Simulation summary

an unsupported 6-cation-layer (100) slab cleaved from ferroelectric o-HfO2 (Pca21) (polarization axis c, 1×2 in-plane supercell, no surface passivation, 2 Hf replaced by Sc plus 1 O vacancy per 51 Å², substitution one cation layer below the outermost) was studied in PBEsol on r2SCAN+rVV10 geometries (remark: not checked against measurements), where its Sc incorporation energy from bixbyite Sc2O3 with monoclinic HfO2 formed equals 0.423 eV per Sc and its Δ(E_vac,near − E_vac,far) on doping (faces near to and far from the dopants) equals -0.29 eV.